First-principles data

[r²SCAN+rVV10] M-phase (P21/c) HfO2 (100) film with 6 layers of metal ions and vacuum on both sides, with 1 × (O added as a peroxide) on each face per 27 Å² cell (remark: not checked against measurements; the k-mesh can miss a band edge): ionisation energy I measured to the upper of the slab's two vacuum levels = 7.70 eV, ionization energy of the surface with the lower vacuum level = 6.78 eV, E_vac − E_CBM at the surface with the higher vacuum level = 4.43 eV, electron affinity (EA) on the lower-vacuum-level side = 3.51 eV, calculated energy gap (counting any surface states) = 3.27 eV
[HSE06 on r²SCAN+rVV10 geometries] free-standing (010) slab of polar orthorhombic (Pca21) Hf0.5Zr0.5O2 with 2 cation layers, polar axis c, Hf and Zr in alternate planes, with 2 H2O taken up on each face per 27 Å² cell (remark: this method missed its lab check; sensitive to the arrangement of H; the k-mesh can miss a band edge): average bulk-referenced IP of the two surfaces = 7.79 eV
[one-shot HSE06 on r²SCAN+rVV10 orbitals and geometries] free-standing (101) slab of polar orthorhombic (Pca21) ZrO2 with 3 cation layers, polar axis c, bare, faces named by its polarization as cut (remark: not checked against measurements; the film left that phase as it relaxed, and what it became depends on the search; the k-mesh can miss a band edge): ionization potential of the positively poled surface = 7.74 eV, ionization potential (IP) of the negative polar face = 7.74 eV, P+ surface electron affinity = 2.74 eV, EA (negative polar face) = 2.74 eV, calculated energy gap (counting any surface states) = 5.00 eV